DFT results

A pair made of a B substitutional on C and an Al substitutional on Si (B_{C}–Al_{Si}) in 4H-CSi (P6_3mc, #186) (ground-state structure at each charge state q) was studied in DD-r²SCAN (remark: not checked against measurements), where its relaxation volume (charge 0) equals 8.3 Å³, its slope of the formation energy with tensile biaxial strain in the (001) plane (charge 0) equals -170 meV/%, its slope of the formation energy with tensile strain under uniaxial stress along [100] (charge 0, minimum over orientations) equals -144 meV/% and its slope of the formation energy with tensile strain under uniaxial stress along [100] (charge 0, maximum over orientations) equals -30 meV/%.
Interstitial Ni in zinc-blende InP (F-43m) (in the lowest form on its migration path) was studied in HSE06 (remark: the same calculation in r2SCAN missed its lab check), where its relaxation volume (charge 0) equals 3.4 Å³.
Within r2SCAN, a Sc substitutional on Hf (Sc_{Hf}) in HfO4Si (I4_1/amd, #141) (ground-state structure at each charge state q) (remark: not checked against measurements) is found to have a relaxation volume (charge -1, Fermi level at the valence band top) of 1.4 Å³, a relaxation volume (charge -1, Fermi level at the conduction band bottom) of -2.6 Å³, a slope of the formation energy with tensile biaxial strain in the (001) plane (charge -1, Fermi level at the valence band top) of -14 meV/% and a slope of the formation energy with tensile strain under uniaxial stress along [100] (charge -1, Fermi level at the valence band top) of -7 meV/%.
Within HSE06, a pair made of an Y substitutional on Hf and a S substitutional on O (Y_{Hf}–S_{O}) in monoclinic HfO2 (ground-state structure at each charge state q) (remark: not checked against measurements) is found to have a relaxation volume (charge +3, Fermi level at the valence band top) of 17.4 Å³, a relaxation volume (charge +3, Fermi level at the conduction band bottom) of 17.6 Å³, a slope of the formation energy with tensile biaxial strain in the (001) plane (charge +3, Fermi level at the valence band top) of -289 meV/% and a slope of the formation energy with tensile strain under uniaxial stress along [100] (charge +3, Fermi level at the valence band top) of -144 meV/%.
Within HSE06, a pair made of interstitial F and a substitutional Se dopant (F_{i}–Se_{Si}) in Si (ground-state structure at each charge state q) is found to have a relaxation volume (charge 0) of 14.8 Å³, a slope of the formation energy with tensile biaxial strain in the (001) plane (charge 0, minimum over orientations) of -118 meV/%, a slope of the formation energy with tensile biaxial strain in the (001) plane (charge 0, maximum over orientations) of -106 meV/%, a slope of the formation energy with tensile strain under uniaxial stress along [110] (charge 0, minimum over orientations) of -113 meV/% and a slope of the formation energy with tensile strain under uniaxial stress along [110] (charge 0, maximum over orientations) of 3 meV/%.
Within DD-r²SCAN, F on O's site next to Hf on Al's site in θ-Al2O3 (C2/m) (in its lowest form at each charge) (remark: not checked against measurements) is found to have a relaxation volume (charge -1, Fermi level at the valence band top) of 15.1 Å³ and a relaxation volume (charge -1, Fermi level at the conduction band bottom) of 7.8 Å³.